Calculated properties

Calculations on a sheet of Ga4TeSeS2 with PBE0@PBE yield a calculated Eg^dir of 2.885 eV.
With GGA-PBEsol, we obtain for BaCaTi2O6 (space group P4/mmm, No. 123) (+3% biaxial strain parallel to (001)) a calculated Eg^dir of 1.977 eV.